When a Cu substitutional on Rh (Cu_Rh) in MgZrRh (space group Pnma) (1 out of 8) is calculated with DFT-HSE06, the ΔE_sub is 1.8 eV. We ran MACE-MPA-0 (machine-learned potential) on a Li substitutional on Au (Li_Au) (site 2 of 3) in La2Au4AgGa3 (space group C222) (1 out of 12) and found that its ΔE_sub is 0.3 eV. We ran SevenNet-l3i5 (machine-learned potential) on Cd substituting for Hf in HfNi2Si2 (space group I4/mmm) (1 in 5) and found that its ΔE_sub is 2.6 eV. We ran PET-OMat-S (machine-learned potential) on Ni substituting for Al in Fe3Al (space group Fm-3m) (1 in 8) and found that its ΔE_sub is 1.0 eV. When a Pb substitutional on Ga (Pb_Ga) in TiCoPdGa (space group I-4m2) (1 out of 8) is calculated with BEEF-vdW (remark: doubtful: it includes the strain energy of another functional's geometry), the ΔE_sub is 2.0 eV. When a Cl substitutional on S (Cl_S) (site 1 of 3) in LiBa2AlS4 (space group P2_1/m) (1 out of 16) is calculated with r2SCAN-L (remark: doubtful: it includes the strain energy of another functional's geometry), the ΔE_sub is 1.0 eV. We ran SevenNet-0 (machine-learned potential) on an Al substitutional on Sn (Al_Sn) in Ti2ZnSn (space group P4/mmm) (1 out of 8) and found that its ΔE_sub is 0.1 eV. When a Li substitutional on Cu (Li_Cu) in TiAgCu4 (space group F-43m) (1 out of 16) is calculated with DFT-PBEsol, the ΔE_sub is 0.1 eV. We ran DFT-HSE06 on a Sn substitutional on Ga (Sn_Ga) (next to 4 As) in Ga8P3As3Sb2 (space group Amm2) (1 out of 16) (remark: doubtful: it includes the strain energy of another functional's geometry) and found that its ΔE_sub is 1.7 eV. We ran DFT-PBEsol on a Se substitutional on S (Se_S) (site 4 of 7) in CdZn6S7 (space group R3m) (1 out of 21) and found that its ΔE_sub is 0.3 eV. We ran rev-vdW-DF2 on In substituting for Cd (site 1 of 2) in Cd2Zn2Se3Te (space group R3m) (1 in 8) (remark: doubtful: it includes the strain energy of another functional's geometry) and found that its ΔE_sub is 0.7 eV. We ran optB88-vdW on Ir substituting for W in WAl5 (space group P6322) (1 in 8) (remark: doubtful: it includes the strain energy of another functional's geometry) and found that its ΔE_sub is -0.7 eV.